* Al2GaInP4 (Pm), Pm atomic arrangement with 46% mixed pairs: GFN1-xTB (tight binding) configurational energy relative to the ordered Pm structure containing 62% unlike pairs 0.447 meV atom⁻¹
* In4NPAs2 (Pm), Pm atomic arrangement with 46% mixed pairs: PBE configurational energy relative to the ordered Pm structure containing 62% unlike pairs 20.03 meV atom⁻¹
* Ga2In2P2SbAs (Cm): LDA (remark: doubtful: it includes the strain energy of another functional's geometry) configurational energy relative to the ordered Pm structure containing 62% unlike pairs 15.09 meV atom⁻¹